DFT results

spinel cadmium dichromium tetraoxide(210) slab in Fd$\bar{3}$m, cubic; r²SCAN (remark: may be polar); surface energy per unit area: 1.8 J/m^2
monoclinic Ni$_{16}$CrSi$_{7}$O$_{32}$ in Cm, monoclinic; r2SCAN+U; bulk modulus B$_{0}$: 160 GPa
triclinic K$_{2}$S$_{3}$O$_{10}$ in P$\bar{1}$, triclinic; HSE06; theoretical band gap: 7.3 eV
orthorhombic lanthanum vanadium trioxide in Pnma, orthorhombic; r2SCAN+U; mass density: 6.50 g/cm3; energy above the convex hull of competing phases: -64 meV atom⁻¹